formula  symmetry  theory  average DOS within approximately ±0.2 eV of the Fermi level [states/eV per atom]
CoLaGe3  I4mm, no. 107  LDA (VWN)  0.376